Calculated properties

Q: What does DFT-r2SCAN give for VCoRhZn [F-43m, #216]?
A: The electrons per atom (filled shells, V 3d) is 3.9, the band centre from the Fermi level (filled shells, V 3d) is -2.45 eV, the electrons per atom (filled shells, Co 3d) is 7.8, the band centre from the Fermi level (filled shells, Co 3d) is -2.42 eV, the electrons per atom (filled shells, Rh 4d) is 8.4 and the band centre from the Fermi level (filled shells, Rh 4d) is -3.37 eV.

Task: estimate the r²SCAN+rVV10 result for CsPbAcSe3 [P21/m].
Answer: electrons per atom (filled shells, Cs 5p) 6.0, band centre from the valence band top (filled shells, Cs 5p) -7.98 eV, electrons per atom (filled shells, Pb 6s) 1.8, band centre from the valence band top (filled shells, Pb 6s) -7.18 eV, electrons per atom (filled shells, Pb 6p) 1.9 and electrons per atom (filled shells, Ac 6d) 1.8

Task: estimate the r²SCAN+rVV10 result for C₈H₅ClIN₃ [Pna2₁, #33].
Answer: electrons per atom (filled shells, C 2p) 2.7, band centre from the valence band top (filled shells, C 2p) -4.99 eV, electrons per atom (filled shells, H 1s) 0.7, band centre from the valence band top (filled shells, H 1s) -6.06 eV, electrons per atom (filled shells, N 2p) 3.1 and band centre from the valence band top (filled shells, N 2p) -4.91 eV

Task: estimate the DFT-r2SCAN result for PdCu₂ [C2/m, #12].
Answer: electrons per atom (filled shells, Pd 4d) 9.5, band centre from the Fermi level (filled shells, Pd 4d) -2.84 eV, electrons per atom (filled shells, Cu 3d) 9.8 and band centre from the Fermi level (filled shells, Cu 3d) -2.43 eV